First-principles data

Ta3AlC2 MAX phase was studied in revPBE, where its calculated band gap equals 0.00 eV.